| Crystal | Space group | Case | Functional | Remark | Surface energy per unit area [J m-2] |
|---|---|---|---|---|---|
| Ge3SSeTe | P3m1 | (11-20) surface, 7.9 Å film | GGA-PBEsol | doubtful: the cells may differ in a second way, such as a distortion that only some of them made, so their differences needn't come from the stated change | 0.3 |
| hexagonal CrNbC₂ | P6̄m2 | (112̄0) face, film thickness 8.7 Å | GGA-PBE | doubtful | 2.6 |
| hexagonal CoPd | P6̄m2 | (112̄0) face, film thickness 6.6 Å | GGA-PBEsol | - | 2.1 |
| tetragonal ZrTi₂N₂O | I4mm | (110) face, film thickness 4.4 Å | GGA-PBE | doubtful: it includes the strain energy of another functional's geometry | 1.0 |
| HfSnO4 | Cmmm | (100) surface, 10.3 Å film | GGA-PBE | - | 1.0 |
| trigonal Pb₃SeTe₂ | P3̄m1 | (101̄0) face, film thickness 15.5 Å | GGA-PBEsol | - | 0.4 |
| A-type Lu2O3 | P-3m1 | (10-11) surface, 8.1 Å film | LDA | doubtful: it includes the strain energy of another functional's geometry | 1.2 |
| orthorhombic TaWMo | Fmm2 | (010) face, film thickness 11.5 Å | LDA | doubtful: it includes the strain energy of another functional's geometry | 3.4 |
| CoAs | Pnma | (001) surface, 5.9 Å film | MACE-MPA-0 (machine-learned potential) | - | 1.1 |
| trigonal NiTeSe | P3m1 | (112̄0) face, film thickness 5.5 Å | LDA | doubtful: it includes the strain energy of another functional's geometry | 0.9 |
| Co2B | I4/mcm | (101) surface, 6.4 Å film | LDA | doubtful: it includes the strain energy of another functional's geometry | 3.4 |
| ScAlN2 | I41/amd | (001) surface, 6.3 Å film | rev-vdW-DF2 | doubtful: it includes the strain energy of another functional's geometry | 1.6 |
| trigonal Ga₂AlAs₂Sb | P3m1 | (112̄0) face, film thickness 8.2 Å | MACE-MPA-0 (machine-learned potential) | - | 0.5 |
| tetragonal HfZrO₄ | I4₁/a | (110) face, film thickness 5.4 Å | RPBE | doubtful: it includes the strain energy of another functional's geometry | 1.3 |
| InBi | F-43m | (110) surface, 14.5 Å film | PW91 | doubtful: it includes the strain energy of another functional's geometry | 0.3 |
| orthorhombic MnFeCo₂ | Imm2 | (010) face, film thickness 6.0 Å | GGA-PBE | doubtful: it includes the strain energy of another functional's geometry | 2.6 |